Computed values

PdFeCu3Ni2 (P1, #1) / MACE-MPA-0 (machine-learned potential) / shear modulus (Hill average): 60.25 GPa / Young's modulus (Hill average): 160.5 GPa / highest zone-centre vibration of the computed cell: 226.7 cm⁻¹ / energy of mixing from PdCu4Ni2 and PdFe4Ni2 in the P-1 structure: 2.810 meV/atom / Poisson's ratio (Hill average): 0.332 / longitudinal speed of sound in a polycrystal: 5.133 km/s
K2Cd2SSe2 (C2/m, #12) / GGA-PBEsol / shear modulus (Hill average): 8.05 GPa / Young's modulus (Hill average): 21.41 GPa / highest zone-centre vibration of the computed cell: 335.4 cm⁻¹ / Poisson's ratio (Hill average): 0.329 / longitudinal speed of sound in a polycrystal: 2.807 km/s / transverse speed of sound in a polycrystal: 1.416 km/s
Zn2Ga2Al3 (C2/m) / MACE-MPA-0 (machine-learned potential) / shear modulus (Hill average): 11.65 GPa / Young's modulus (Hill average): 32.98 GPa / Poisson's ratio (Hill average): 0.416 / longitudinal speed of sound in a polycrystal: 4.032 km/s / transverse speed of sound in a polycrystal: 1.528 km/s / elastic Debye temperature: 201.9 K
Ba2SrZn (P4mm, #99) / MACE-MPA-0 (machine-learned potential) / shear modulus (Hill average): 7.04 GPa / Young's modulus (Hill average): 18.05 GPa / elastic constant C11: 32.12 GPa / elastic constant C12: -0.19 GPa / elastic constant C13: 9.10 GPa / elastic constant C33: 23.82 GPa
FeRhAl2 (P4/mmm, #123) / MACE-MPA-0 (machine-learned potential) / shear modulus (Hill average): 117.9 GPa / Young's modulus (Hill average): 294.3 GPa / elastic constant C11: 318.1 GPa / elastic constant C12: 126.7 GPa / elastic constant C13: 127.9 GPa / elastic constant C33: 353.7 GPa
Co3Pd (I4/mmm) / EAM (force field) / shear modulus (Hill average): 55.58 GPa / Young's modulus (Hill average): 150.8 GPa / elastic constant C11: 210.6 GPa / elastic constant C12: 158.8 GPa / elastic constant C13: 154.8 GPa / elastic constant C33: 214.1 GPa
AuCuSn3 (P-1) / PET-OMat-S (machine-learned potential) / shear modulus (Hill average): 9.17 GPa / Young's modulus (Hill average): 26.19 GPa / Poisson's ratio (Hill average): 0.428 / longitudinal speed of sound in a polycrystal: 2.812 km/s / transverse speed of sound in a polycrystal: 0.997 km/s / elastic Debye temperature: 120.0 K
Sr6Zn5Al (Cmmm) / PET-OMAD-S (machine-learned potential) / shear modulus (Hill average): 20.33 GPa / Young's modulus (Hill average): 49.52 GPa / Poisson's ratio (Hill average): 0.218 / longitudinal speed of sound in a polycrystal: 3.618 km/s / transverse speed of sound in a polycrystal: 2.172 km/s / elastic Debye temperature: 234.9 K
RbBaBr3 (Pmmn, #59) / PBEsol+D3(BJ) / shear modulus (Hill average): 7.31 GPa / Young's modulus (Hill average): 19.55 GPa / Poisson's ratio (Hill average): 0.337 / longitudinal speed of sound in a polycrystal: 2.655 km/s / transverse speed of sound in a polycrystal: 1.317 km/s
TaMoN2 (P-3m1, #164) / MACE-MPA-0 (machine-learned potential) / shear modulus (Hill average): 160.9 GPa / Young's modulus (Hill average): 422.6 GPa / elastic constant C11: 587.2 GPa / elastic constant C12: 272.1 GPa / elastic constant C13: 244.7 GPa / elastic constant C33: 710.9 GPa
Sn3GeSi9C (Cm, #8) / GGA-PBEsol / shear modulus (Hill average): 48.83 GPa / Young's modulus (Hill average): 121.3 GPa / highest zone-centre vibration of the computed cell: 690.7 cm⁻¹ / energy of mixing from Ge4Si9C and Sn4Si9C in the Cm structure: 7.550 meV/atom / Poisson's ratio (Hill average): 0.243 / longitudinal speed of sound in a polycrystal: 6.035 km/s
YInSe2 (R3m, #160) / GGA-PBEsol / shear modulus (Hill average): 21.16 GPa / Young's modulus (Hill average): 54.22 GPa / elastic constant C11: 66.38 GPa / elastic constant C12: 23.99 GPa / elastic constant C13: 27.87 GPa
Pt4Sn3GeSe4 (P1, #1) / PET-OMat-S (machine-learned potential) / shear modulus (Hill average): 49.97 GPa / Young's modulus (Hill average): 129.4 GPa / highest zone-centre vibration of the computed cell: 205.4 cm⁻¹ / energy of mixing from PtSnSe and PtGeSe in the Pca21 structure: 13.36 meV/atom / Poisson's ratio (Hill average): 0.295 / longitudinal speed of sound in a polycrystal: 4.123 km/s
RuNi2Pt2Pd (I-4m2, #119) / PET-OMat-S (machine-learned potential) / shear modulus (Hill average): 87.49 GPa / Young's modulus (Hill average): 231.2 GPa / highest zone-centre vibration of the computed cell: 230.2 cm⁻¹ / energy of mixing from RuPt4Pd and RuNi4Pd in the P4/mmm structure: -38.48 meV/atom / Poisson's ratio (Hill average): 0.321 / longitudinal speed of sound in a polycrystal: 4.800 km/s
CoPtCu12 (R-3, #148) / MACE-MPA-0 (machine-learned potential) (remark: not the ground state) / shear modulus (Hill average): 50.63 GPa / Young's modulus (Hill average): 135.7 GPa / elastic constant C11: 229.3 GPa / elastic constant C12: 106.2 GPa / elastic constant C13: 87.65 GPa / elastic constant C33: 249.4 GPa
Cd5ZnS4TeSe (Pm, #6) / PET-OMat-S (machine-learned potential) / shear modulus (Hill average): 17.60 GPa / Young's modulus (Hill average): 47.20 GPa / highest zone-centre vibration of the computed cell: 273.5 cm⁻¹ / energy of mixing from Cd5ZnS4Se2 and Cd5ZnS4Te2 in the Pmm2 structure: 0.965 meV/atom / Poisson's ratio (Hill average): 0.341 / longitudinal speed of sound in a polycrystal: 3.858 km/s
Ba6PtS5 (C2/m, #12) / PET-OMAD-S (machine-learned potential) / shear modulus (Hill average): 23.49 GPa / Young's modulus (Hill average): 59.89 GPa / Poisson's ratio (Hill average): 0.275 / longitudinal speed of sound in a polycrystal: 3.844 km/s / transverse speed of sound in a polycrystal: 2.141 km/s / elastic Debye temperature: 223.9 K
Ti2Ru6B (Fm-3m, #225) / PET-MAD-S 1.6 (machine-learned potential) / shear modulus (Hill average): 30.28 GPa / Young's modulus (Hill average): 87.22 GPa / elastic constant C11: 244.6 GPa / elastic constant C12: 242.8 GPa / elastic constant C44: 96.62 GPa / highest zone-centre vibration of the computed cell: 700.4 cm⁻¹
CuV2F12 (P-1, #2) / PET-OMat-S+D3(BJ) (machine-learned potential) / shear modulus (Hill average): 12.52 GPa / Young's modulus (Hill average): 30.84 GPa / Poisson's ratio (Hill average): 0.231
In2CS (P-4m2, #115) / r2SCAN meta-GGA / shear modulus (Hill average): 38.79 GPa / Young's modulus (Hill average): 101.3 GPa / elastic constant C11: 162.4 GPa / elastic constant C12: 30.15 GPa / elastic constant C13: 67.30 GPa / elastic constant C33: 128.9 GPa
YSc2H3I6 (Cm, #8) / rVV10 / shear modulus (Hill average): 15.82 GPa / Young's modulus (Hill average): 40.48 GPa / energy of mixing from ScHI2 and YHI2 in the R3m structure: 7.018 meV/atom / Poisson's ratio (Hill average): 0.279
La2PtSe (P6_3/mmc, #194) / PET-OMAD-S (machine-learned potential) / shear modulus (Hill average): 15.90 GPa / Young's modulus (Hill average): 44.39 GPa / elastic constant C11: 85.97 GPa / elastic constant C12: 59.72 GPa / elastic constant C13: 60.32 GPa / elastic constant C33: 115.6 GPa
Ti3Ge (Cmcm) / PET-MAD-S 1.6 (machine-learned potential) / shear modulus (Hill average): 49.01 GPa / Young's modulus (Hill average): 129.8 GPa / Poisson's ratio (Hill average): 0.325 / longitudinal speed of sound in a polycrystal: 5.794 km/s / transverse speed of sound in a polycrystal: 2.953 km/s / elastic Debye temperature: 391.2 K
TaWMo2C4 (P3m1, #156) / PET-OMat-S (machine-learned potential) / shear modulus (Hill average): 213.7 GPa / Young's modulus (Hill average): 529.1 GPa / elastic constant C11: 598.4 GPa / elastic constant C12: 186.0 GPa / elastic constant C13: 174.3 GPa / elastic constant C33: 778.1 GPa